## Tl2HfSe3 (space group P21/m), (010) surface, 5.9 Å film
HISS results
E_vac − E_VBM: 5.92 eV

## zirconium titanium iodide (ZrTiI₄), atomically thin sheet
hybrid DFT (HSE06) results
E_vac − E_VBM: 4.29 eV

## LaAt3 (space group Cmcm), sheet, 2 layers
r2SCAN+D3(BJ) results
E_vac − E_VBM: 5.65 eV

## BeCdO2 (space group I-42d), (110) surface, 9.8 Å film
TASK results
E_vac − E_VBM: 5.75 eV

## Mg2Cd3S5 (space group R-3m), (11-20) surface, 7.5 Å film
TASK results
E_vac − E_VBM: 5.26 eV

## monoclinic indium gallium phosphide (InGaP₂) (space group Cm), (010) facet, 10.0 Å thin film
PBEsol+D3(BJ) results
E_vac − E_VBM: 5.18 eV

## monoclinic Sb₆S₄Te₅ (space group Cm), atomically thin sheet, 1L nanosheet
HSE06+D3(BJ) results
remark: doubtful
E_vac − E_VBM: 5.42 eV

## monoclinic potassium gold chloride (KAuCl₂) (space group C2/m), (010) facet, 14.8 Å thin film
DFT (LDA) results
E_vac − E_VBM: 5.92 eV